{"formula": "Nb₃Rh₂As₂", "sg": "Pnma", "xc": "r²SCAN+rVV10", "formation enthalpy [eV/atom]": -0.63}
{"formula": "FeSc₂TaS₆", "sg": "Cmc2₁", "xc": "r²SCAN+rVV10", "maximum local moment m_max [Bohr magnetons]": 3.15, "magnetisation μ0M [T]": 0.00, "min(E_non-FM) − EFM [meV per magnetic atom]": -10}
{"formula": "BaNi2SiO6", "sg": "Cm", "xc": "r²SCAN+U", "remark": "the magnetic order is undecided", "magnetic moment [μ_B/atom]": 0.10}
{"formula": "NaLaAu₂As₂", "sg": "Pnnm", "xc": "r²SCAN+rVV10", "B0 [GPa]": 71}
{"formula": "CuAl₃O₅", "sg": "P6₃/mmc", "xc": "r2SCAN", "magnetic moment [μ_B/atom]": 0.00}
{"formula": "Mg₃IrO₆", "sg": "R3̄", "xc": "r2SCAN", "remark": "the magnetic order is undecided", "magnetic moment [μ_B/atom]": 0.00}
{"formula": "Ag2Cu2FeGa3Se8", "sg": "P-4m2", "xc": "r2SCAN", "shear modulus μ [GPa]": 21, "E-modulus [GPa]": 56}
{"formula": "CoSnF₇", "sg": "Pnna", "xc": "r²SCAN+U+rVV10", "formation enthalpy [eV/atom]": -2.36}
{"formula": "Hf2Si", "sg": "Fddd", "case": "(115) surface", "xc": "r2SCAN", "work function φ [eV]": 4.12}
{"formula": "Te2S3", "sg": "Cm", "xc": "r²SCAN+rVV10", "volume [A^3/atom]": 26.2}
{"formula": "Zr₃GeO₈", "sg": "I4̄2m", "xc": "HSE06", "calculated min. direct gap [eV]": 5.98, "calculated band gap with SOC [eV]": 5.76, "ρ [g/cm³]": 6.03, "energy above the convex hull of competing phases [meV/atom]": 6}
{"formula": "IrSF", "sg": "Pmmn", "xc": "r²SCAN+rVV10", "magnetic moment [μ_B/atom]": 0.00}